Computed values

gaseous ZnF(acac), name: (acetylacetonato)fluorozinc by binary-encounter-Bethe (BEB) theory on G0W0 levels//ωB97X-D3(BJ) (remark: not checked against measurements) => total ionisation cross section σ_ion for 10 eV electrons 0.0669 Å², total ionisation cross section σ_ion for 12 eV electrons 0.418 Å², total ionisation cross section σ_ion for 15 eV electrons 1.60 Å², total ionisation cross section σ_ion for 20 eV electrons 4.96 Å², total ionisation cross section σ_ion for 30 eV electrons 10.5 Å², total ionisation cross section σ_ion for 50 eV electrons 15.9 Å²
gaseous BBr3(NHMe2), name: tribromo(dimethylamine)boron by binary-encounter-Bethe (BEB) theory on Hartree-Fock orbitals with an ωB97M-V threshold (remark: not checked against measurements) => total ionisation cross section σ_ion for 10 eV electrons 0.114 Å², total ionisation cross section σ_ion for 12 eV electrons 1.32 Å², total ionisation cross section σ_ion for 15 eV electrons 4.20 Å², total ionisation cross section σ_ion for 20 eV electrons 9.07 Å², total ionisation cross section σ_ion for 30 eV electrons 15.6 Å², total ionisation cross section σ_ion for 50 eV electrons 20.6 Å²
gaseous MgH(OMe), name: hydrido(methoxo)magnesium by binary-encounter-Bethe (BEB) theory on Hartree-Fock orbitals with an ωB97M-V threshold (remark: not checked against measurements) => total ionisation cross section σ_ion for 10 eV electrons 0.0793 Å², total ionisation cross section σ_ion for 12 eV electrons 0.720 Å², total ionisation cross section σ_ion for 15 eV electrons 1.85 Å², total ionisation cross section σ_ion for 20 eV electrons 3.70 Å², total ionisation cross section σ_ion for 30 eV electrons 6.11 Å², total ionisation cross section σ_ion for 50 eV electrons 7.86 Å²
gaseous SnMe3(OAc), name: (acetato)trimethyltin by binary-encounter-Bethe (BEB) theory on Hartree-Fock orbitals with an ωB97M-V threshold (remark: not checked against measurements) => total ionisation cross section σ_ion for 10 eV electrons 0.0246 Å²
gaseous Ni(PF3)2, name: bis(trifluorophosphine)nickel by binary-encounter-Bethe (BEB) theory on G0W0 levels//ωB97X-D3(BJ) (remark: not checked against measurements) => total ionisation cross section σ_ion for 10 eV electrons 0.414 Å², total ionisation cross section σ_ion for 12 eV electrons 0.918 Å², total ionisation cross section σ_ion for 15 eV electrons 1.71 Å², total ionisation cross section σ_ion for 20 eV electrons 3.76 Å², total ionisation cross section σ_ion for 30 eV electrons 8.41 Å², total ionisation cross section σ_ion for 50 eV electrons 13.4 Å²
gaseous WO2(NH2), name: amidodioxotungsten by binary-encounter-Bethe (BEB) theory on G0W0 levels//ωB97X-D3(BJ) (remark: not checked against measurements) => total ionisation cross section σ_ion for 10 eV electrons 0.0587 Å², total ionisation cross section σ_ion for 12 eV electrons 0.313 Å², total ionisation cross section σ_ion for 15 eV electrons 1.47 Å², total ionisation cross section σ_ion for 20 eV electrons 3.72 Å², total ionisation cross section σ_ion for 30 eV electrons 6.87 Å², total ionisation cross section σ_ion for 50 eV electrons 9.67 Å²
gaseous SiF2(NHtBu), name: (tert-butylamido)difluorosilicon by binary-encounter-Bethe (BEB) theory on G0W0 levels//ωB97X-D3(BJ) (remark: not checked against measurements) => total ionisation cross section σ_ion for 10 eV electrons 0.124 Å², total ionisation cross section σ_ion for 12 eV electrons 0.485 Å², total ionisation cross section σ_ion for 15 eV electrons 1.69 Å², total ionisation cross section σ_ion for 20 eV electrons 5.33 Å², total ionisation cross section σ_ion for 30 eV electrons 11.3 Å², total ionisation cross section σ_ion for 50 eV electrons 16.6 Å²
gaseous BEtCl, name: chloro(ethyl)boron by binary-encounter-Bethe (BEB) theory on G0W0 levels//ωB97X-D3(BJ) (remark: not checked against measurements) => total ionisation cross section σ_ion for 10 eV electrons 0.221 Å², total ionisation cross section σ_ion for 12 eV electrons 0.447 Å², total ionisation cross section σ_ion for 15 eV electrons 1.56 Å², total ionisation cross section σ_ion for 20 eV electrons 4.24 Å², total ionisation cross section σ_ion for 30 eV electrons 8.00 Å², total ionisation cross section σ_ion for 50 eV electrons 10.9 Å²
gaseous AuI2, name: gold diiodide by binary-encounter-Bethe (BEB) theory on Hartree-Fock orbitals with an ωB97M-V threshold (remark: not checked against measurements) => total ionisation cross section σ_ion for 10 eV electrons 0.364 Å², total ionisation cross section σ_ion for 12 eV electrons 1.45 Å²
gaseous PdCl2(tmeda), name: dichloro(tetramethylethylenediamine)palladium by binary-encounter-Bethe (BEB) theory on Hartree-Fock orbitals with an ωB97M-V threshold (remark: not checked against measurements; its ionization threshold is unsure) => total ionisation cross section σ_ion for 10 eV electrons 0.356 Å², total ionisation cross section σ_ion for 12 eV electrons 1.77 Å², total ionisation cross section σ_ion for 15 eV electrons 4.53 Å², total ionisation cross section σ_ion for 20 eV electrons 10.7 Å², total ionisation cross section σ_ion for 30 eV electrons 20.3 Å², total ionisation cross section σ_ion for 50 eV electrons 28.8 Å²
gaseous AsH2(OSiMe3), name: (trimethylsiloxy)arsine by binary-encounter-Bethe (BEB) theory on G0W0 levels//ωB97X-D3(BJ) (remark: not checked against measurements) => total ionisation cross section σ_ion for 10 eV electrons 0.00748 Å², total ionisation cross section σ_ion for 12 eV electrons 0.639 Å², total ionisation cross section σ_ion for 15 eV electrons 2.61 Å², total ionisation cross section σ_ion for 20 eV electrons 7.20 Å², total ionisation cross section σ_ion for 30 eV electrons 13.5 Å², total ionisation cross section σ_ion for 50 eV electrons 18.4 Å²
gaseous ZrCpF3, name: (cyclopentadienyl)trifluorozirconium by binary-encounter-Bethe (BEB) theory on G0W0 levels//ωB97X-D3(BJ) (remark: not checked against measurements) => total ionisation cross section σ_ion for 10 eV electrons 0.0210 Å², total ionisation cross section σ_ion for 12 eV electrons 0.538 Å², total ionisation cross section σ_ion for 15 eV electrons 1.52 Å², total ionisation cross section σ_ion for 20 eV electrons 5.06 Å², total ionisation cross section σ_ion for 30 eV electrons 10.7 Å², total ionisation cross section σ_ion for 50 eV electrons 16.1 Å²
gaseous MoCl4(NCMe)2, name: bis(acetonitrile)tetrachloromolybdenum by binary-encounter-Bethe (BEB) theory on G0W0 levels//ωB97X-D3(BJ) (remark: not checked against measurements) => total ionisation cross section σ_ion for 10 eV electrons 0.515 Å², total ionisation cross section σ_ion for 12 eV electrons 2.86 Å², total ionisation cross section σ_ion for 15 eV electrons 7.75 Å², total ionisation cross section σ_ion for 20 eV electrons 15.6 Å², total ionisation cross section σ_ion for 30 eV electrons 26.2 Å², total ionisation cross section σ_ion for 50 eV electrons 34.1 Å²
gaseous In(acac), name: (acetylacetonato)indium by binary-encounter-Bethe (BEB) theory on G0W0 levels//ωB97X-D3(BJ) (remark: not checked against measurements) => total ionisation cross section σ_ion for 10 eV electrons 0.516 Å², total ionisation cross section σ_ion for 12 eV electrons 1.46 Å², total ionisation cross section σ_ion for 15 eV electrons 3.34 Å², total ionisation cross section σ_ion for 20 eV electrons 7.47 Å², total ionisation cross section σ_ion for 30 eV electrons 13.6 Å², total ionisation cross section σ_ion for 50 eV electrons 19.0 Å²
gaseous ReO2(NH2), name: amidodioxorhenium by binary-encounter-Bethe (BEB) theory on G0W0 levels//ωB97X-D3(BJ) (remark: not checked against measurements) => total ionisation cross section σ_ion for 10 eV electrons 0.179 Å², total ionisation cross section σ_ion for 12 eV electrons 0.515 Å², total ionisation cross section σ_ion for 15 eV electrons 1.60 Å², total ionisation cross section σ_ion for 20 eV electrons 3.85 Å², total ionisation cross section σ_ion for 30 eV electrons 7.05 Å², total ionisation cross section σ_ion for 50 eV electrons 9.90 Å²
gaseous Pd(PF3)2, name: bis(trifluorophosphine)palladium by binary-encounter-Bethe (BEB) theory on G0W0 levels//ωB97X-D3(BJ) (remark: not checked against measurements) => total ionisation cross section σ_ion for 10 eV electrons 0.162 Å², total ionisation cross section σ_ion for 12 eV electrons 0.977 Å², total ionisation cross section σ_ion for 15 eV electrons 2.28 Å², total ionisation cross section σ_ion for 20 eV electrons 4.97 Å², total ionisation cross section σ_ion for 30 eV electrons 10.3 Å², total ionisation cross section σ_ion for 50 eV electrons 15.7 Å²
gaseous SiH3Ph, name: phenylsilane by binary-encounter-Bethe (BEB) theory on G0W0 levels//ωB97X-D3(BJ) (remark: not checked against measurements) => total ionisation cross section σ_ion for 10 eV electrons 0.208 Å², total ionisation cross section σ_ion for 12 eV electrons 0.948 Å², total ionisation cross section σ_ion for 15 eV electrons 3.13 Å², total ionisation cross section σ_ion for 20 eV electrons 7.31 Å², total ionisation cross section σ_ion for 30 eV electrons 13.3 Å², total ionisation cross section σ_ion for 50 eV electrons 17.7 Å²
gaseous MoCl5(SMe), name: pentachloro(methanethiolato)molybdenum by binary-encounter-Bethe (BEB) theory on Hartree-Fock orbitals with an ωB97M-V threshold (remark: not checked against measurements; its ionization threshold is unsure; spin-contaminated) => total ionisation cross section σ_ion for 10 eV electrons 0.0594 Å², total ionisation cross section σ_ion for 12 eV electrons 0.306 Å², total ionisation cross section σ_ion for 15 eV electrons 2.69 Å², total ionisation cross section σ_ion for 20 eV electrons 8.60 Å², total ionisation cross section σ_ion for 30 eV electrons 16.7 Å², total ionisation cross section σ_ion for 50 eV electrons 23.4 Å²
gaseous ZnCl(NC4H8), name: chloro(pyrrolidino)zinc by binary-encounter-Bethe (BEB) theory on G0W0 levels//ωB97X-D3(BJ) (remark: not checked against measurements) => total ionisation cross section σ_ion for 10 eV electrons 0.281 Å², total ionisation cross section σ_ion for 12 eV electrons 0.743 Å², total ionisation cross section σ_ion for 15 eV electrons 2.95 Å², total ionisation cross section σ_ion for 20 eV electrons 7.02 Å², total ionisation cross section σ_ion for 30 eV electrons 13.0 Å², total ionisation cross section σ_ion for 50 eV electrons 18.0 Å²
gaseous WH4, name: tungsten tetrahydride by binary-encounter-Bethe (BEB) theory on G0W0 levels//ωB97X-D3(BJ) (remark: not checked against measurements) => total ionisation cross section σ_ion for 10 eV electrons 0.160 Å², total ionisation cross section σ_ion for 12 eV electrons 0.511 Å², total ionisation cross section σ_ion for 15 eV electrons 2.00 Å², total ionisation cross section σ_ion for 20 eV electrons 4.16 Å², total ionisation cross section σ_ion for 30 eV electrons 6.53 Å², total ionisation cross section σ_ion for 50 eV electrons 7.87 Å²
gaseous IrH3, name: iridium trihydride by binary-encounter-Bethe (BEB) theory on G0W0 levels//ωB97X-D3(BJ) (remark: not checked against measurements) => total ionisation cross section σ_ion for 10 eV electrons 0.335 Å², total ionisation cross section σ_ion for 12 eV electrons 1.06 Å², total ionisation cross section σ_ion for 15 eV electrons 2.61 Å², total ionisation cross section σ_ion for 20 eV electrons 4.86 Å², total ionisation cross section σ_ion for 30 eV electrons 7.42 Å², total ionisation cross section σ_ion for 50 eV electrons 9.04 Å²
gaseous GeCl2(C2H4), name: dichloro(ethylene)germanium by binary-encounter-Bethe (BEB) theory on G0W0 levels//ωB97X-D3(BJ) (remark: not checked against measurements) => total ionisation cross section σ_ion for 10 eV electrons 0.0498 Å², total ionisation cross section σ_ion for 12 eV electrons 0.701 Å², total ionisation cross section σ_ion for 15 eV electrons 2.99 Å², total ionisation cross section σ_ion for 20 eV electrons 6.91 Å², total ionisation cross section σ_ion for 30 eV electrons 12.2 Å², total ionisation cross section σ_ion for 50 eV electrons 15.9 Å²